Computed values

Crystal; System; Functional; Remark; Result
subsurface Cl interstitial at the Si-terminated C54 TiSi2(111) surface; axes a < b < c, 1.5 Cl atoms/nm², most stable site 2.15 to 4.3 Å deep; RPBE on rescaled rev-vdW-DF2 geometries; "the same calculation in rev-vdW-DF2 missed its lab check on pure metals; the clean surface is partly reconstructed; metastable, as a structure with a displaced host atom lies over 1 eV lower"; "absorption energy of chlorine with respect to gaseous HCl minus half a molecule of H2 (negative values are exothermic) 4.47 eV; energy relative to the Cl adatom 5.09 eV"
subsurface H interstitial at the Si-terminated NiSi2(111) surface; 2.0 H nm⁻², minimum-energy site for 2.58 Å ≤ depth ≤ 5.16 Å; RPBE on rescaled rev-vdW-DF2 geometries; the same calculation in rev-vdW-DF2 missed its lab check on pure metals; "E_abs(H) vs. ½ H2(g) (exothermic if < 0) 1.66 eV; energy relative to the H adatom 1.88 eV"